Calculated properties

With PET-OMat-S (machine-learned potential), we obtain for Hf3Zr3SiC2N3 [Cm, No. 8] (+1.6% biaxial strain in the (001) plane, other dimensions held) a strain-induced change in total energy of 9.734 meV atom⁻¹ and an average in-plane stress (tensile positive) of 6.951 GPa.

Calculations on KAlRu2O6 [Imm2] (-1% biaxial strain in the (001) plane) with DFT (PBEsol) yield a strain-induced change in total energy of 2.059 meV atom⁻¹ and an average in-plane stress (tensile positive) of -2.886 GPa.